Al3Sc(111) on VN(110) (rock salt structure)
functional: r²SCAN+rVV10
remark: this method failed its lab check
work of separation: 2.96 J/m²
work of adhesion (at most twice the metal's surface energy): 2.96 J/m²
contact angle: 13 degrees

P6/mmm ThNi2(10-11) on Pmc21 AlInN2(010) [wurtzite (10-10)]
functional: r²SCAN+rVV10
shortest distance across: 1.99 Å
interface dipole: -0.51 eV

AlSb0.125As0.875–Ge heterointerface grown on Ge(110)
functional: HSE06+SOC
remark: this method failed a lab check: barrier for electrons
electron barrier from the first layer into the second: 0.071 eV

Hf2Si deposited on ZnSe (001)
functional: r²SCAN with HSE06 band edges
remark: this method failed its lab check
electron barrier: 0.66 eV
hole barrier: 1.63 eV

1L-W0.5Mo0.5Te2/1L-In2Se3-oct
functional: r²SCAN+rVV10 with HSE06 band edges
remark: unreliable, as it has next to no gap
electron barrier from the lower sheet into the upper: 1.477 eV

ZrSi2 (010) [Cmcm]/Be2C (111) [Fm-3m]
functional: r²SCAN+rVV10 with HSE06 band edges
remark: this method failed a lab check: a barrier's change between two metals on one substrate
electron barrier: 0.93 eV
hole barrier: 0.98 eV

PtSi on ZnSe(001)
functional: r²SCAN with HSE06 band edges
remark: this method failed a lab check: a barrier's change between two contacts on one III–V crystal; this method failed a lab check: a barrier's change between two nitrides or other such compounds on Si or Ge
electron barrier: 1.15 eV
hole barrier: 1.14 eV

Zr5As2Te4 homobilayer
functional: r²SCAN+rVV10
remark: this method failed a lab check: work of separation
work of separation: 0.382 J/m²

C in place of Si at the interface of Pt2Si(001) on Si(001), 1.69×10¹⁴ per cm²
functional: HSE06 hybrid DFT
remark: another sort of site lies lower; a lone dopant may differ; an idealized interface; the same calculation in r2SCAN failed its lab check
electron barrier: 0.38 eV
hole barrier: 0.77 eV

In (101) [I4/mmm] grown on NaN3 (01-12) [R-3m]
functional: r²SCAN+rVV10
remark: this method failed a lab check: work of separation
work of separation: 0.26 J/m²

RhTe (10-10) [P63/mmc] grown on CuAlSe2 (110) [I-42d]
functional: r²SCAN+rVV10
shortest distance across: 2.60 Å
interface dipole: -0.16 eV

Mg0.25Cd0.75Te–CdTe0.875S0.125 heterointerface grown on CdTe(001)
functional: HSE06+SOC
electron barrier from the first layer into the second: -0.415 eV
hole barrier from the first layer into the second: -0.129 eV
calculated first layer's gap: 1.643 eV
calculated second layer's gap: 1.099 eV

V2H deposited on ZnO (000-1)
functional: r2SCAN meta-GGA
interface energy: -1.95 J/m²

HgCdO2 (100) [C2/m] grown on AlGaN2 (010) [Pmc21] [wurtzite (10-10)]
functional: r²SCAN+rVV10
work of separation: 1.02 J/m²
shortest distance across: 1.91 Å
interface dipole: -0.17 eV

Fd-3m YPt2(110) on R-3m RbPrSe2(10-14)
functional: r²SCAN+rVV10
shortest distance across: 2.48 Å
interface dipole: 1.32 eV

Au/Re
functional: r2SCAN meta-GGA
interface energy: 1.239 J/m²
work of separation: 2.387 J/m²